MACE-MPA-0 (machine-learned potential) gives GaNi4Zr2Sb (P-3m1, No. 164) a Voigt–Reuss–Hill shear modulus of 72.11 GPa, a Hill-averaged Young's modulus of 187.4 GPa, an elastic constant C11 of 257.2 GPa, an elastic constant C12 of 126.1 GPa, an elastic constant C13 of 95.84 GPa and an elastic constant C33 of 254.9 GPa. r²SCAN predicts that a (100) thin film of NiRb2H4 (about 9 Å thick (on the ordered crystal's own axes)) has a CBM depth below vacuum of 1.79 eV. r2SCAN+rVV10 gives H2CuSe2O6 (P2_1/c, No. 14) (remark: not the ground state) a max. atomic spin moment m_s of 0.704 μB. LDA predicts that a Re_Mn center in AlMn4W (F-43m, No. 216) (1 in 16) has a mean density of states in a window of roughly ±0.4 eV centred on E_F of 1.277 states/eV per atom and a max. atomic spin moment m_s of 0.002 μB. GGA-PBEsol gives the (010) surface of BaLaCuS3 (P21/m) (4.1 Å film) a calculated E_g^dir of 1.800 eV. HSE predicts that half-Heusler RuHfSb(1 1 0) surface (4.4 Å film) (remark: doubtful: it includes the strain energy of another functional's geometry) has a surface energy γ of 1.55 J/m^2. GGA-PBEsol predicts that IrCr (Cmmm, No. 65) has a calculated band gap of 0.00 eV. r²SCAN predicts that the (001) surface of HfZrCoAs (P21/m) (14.0 Å film) has a mean density of states in a window of roughly ±0.2 eV centred on E_F of 0.788 states/eV per atom. r²SCAN predicts that ZnTa2Ti2(0 0 1) surface (Fmmm, No. 69) (11.0 Å film) has a surface energy γ of 2.37 J/m^2. HSE gives CdCa3O2S2 (Pmm2, No. 25) a heat of formation of -2.16 eV per atom. HSE predicts that pyrite-type PdN2 (Pa-3, No. 205) has a calculated largest gap near E_F of 0.923 eV and a calculated ε(lowest unoccupied) − ε(highest occupied) of 0.923 eV. HSE gives the (110) surface of Ti2WRh (P4/mmm) (4.4 Å film) a mean density of states in a window of roughly ±0.2 eV centred on E_F of 0.774 states/eV per atom. WC predicts that Y2MgCa(1 1 0) surface (P4/mmm, No. 123) (5.3 Å film) has an electron work function of 2.32 eV. BEEF-vdW predicts that a neutral V_W center in MoTiW2Te8 (P-6m2, No. 187) (36-atom cell) has a mean density of states in a window of roughly ±0.4 eV centred on E_F of 0.539 states/eV per atom. vdW-DF3-opt2 predicts that the (101) surface of Ba2La4As3N2 (I4/mmm) (14.3 Å film) has an electron work function of 2.26 eV. r2SCAN+SOC predicts that an Y_W center in D019 Ir3W (1 in 6) (remark: doubtful: it includes the strain energy of another functional's geometry) has a substitutional energy of -0.68 eV. rVV10 predicts that a neutral V_Se center (next to 3 Pt) in PtTaS2Se2 (P3m1, No. 156) (24-atom cell, from the pure elements) has an E_f of 1.51 eV. GGA-PBEsol predicts that CuAgCs2O4 (Amm2, No. 38) has an atomic volume of 22.6 A^3/atom. PET-MAD-S 1.6+D3(BJ) (machine-learned potential) gives TlFrCl3 (Fm-3m, No. 225) a lowest zone-centre optic mode frequency (negative when imaginary) of -47.06 cm-1. HSE gives Pb3Cs4GeSb4 (Cm, No. 8) an atomic volume of 41.8 A^3/atom. LDA gives the (010) surface of Sr2AuN (P21/m) (7.8 Å film) (remark: doubtful: the gap is so narrow that the bands may be crossed or inverted) a calculated E_g^dir of 0.038 eV. HSE predicts that a (110) film of PdSn (about 10 Å thick) (remark: doubtful) has a mean density of states in a window of roughly ±0.2 eV centred on E_F of 0.263 states/eV per atom. PET-OMAD-S (machine-learned potential) gives a neutral H_i center in Ti3HfC2 (P6_3/mmc, No. 194) (48-atom cell, from the pure elements) an E_f of -0.94 eV. GGA-PBEsol gives Pd4Ni2CoSb (P4/mmm, No. 123) an atomic volume of 13.7 A^3/atom. r²SCAN gives a Ta_Mo center in A15 Mo3Ge (Pm-3n, No. 223) (1 in 24) an a-axis length of 4.942 angstrom, an average bond length at the dopant site (14 nearest neighbors) of 2.879 angstrom and a per-atom volume change ΔV/V_0 of 0.442 %. HLE16 predicts that BiCuS2(11-20) surface (R-3m, No. 166) (4.2 Å film) has a CBM depth below vacuum of 3.97 eV. HSE gives a (110) thin film of MoV2 (about 11 Å thick, with Ge for the outermost V) a mean density of states in a window of roughly ±0.2 eV centred on E_F of 0.431 states/eV per atom. HSE gives a neutral Ti vacancy in Ti2Cr2C3N (R-3m) (32-atom cell) a mean density of states in a window of roughly ±0.4 eV centred on E_F of 0.200 states/eV per atom, a spin polarisation of the electronic states near the Fermi level of 43.64 %, a net spin magnetization integrated over the cell of 13.78 μB and a max. atomic spin moment m_s of 2.176 μB. GGA-PBEsol gives a neutral V_Ag center in Ag3ZrS4 (P-43m, No. 215) (32-atom cell) a mean density of states in a window of roughly ±0.4 eV centred on E_F of 0.691 states/eV per atom. GGA-PBEsol gives Cr substituting for Zr in ZrNi2Si2 (I4/mmm) (1 in 5) a substitutional energy of 3.49 eV. GGA-PBEsol gives an As_Ge center in RuCoYGe2 (I-4m2, No. 119) (10% As) a mean density of states in a window of roughly ±0.4 eV centred on E_F of 0.497 states/eV per atom. HISS gives Sc6GeAs2Te3 (P-1, No. 2) a mean density of states in a window of roughly ±0.4 eV centred on E_F of 0.300 states/eV per atom.